Computed values

Calculations on a CuInP₂S₆-type monolayer of CuInP₂Se₆ (biaxial strain: +4%, polarization reversal: uniform, lattice: fixed) with LDA (remark: not checked against measurements) yield an Eb for polarization reversal of 119.43 meV per 10-atom cell.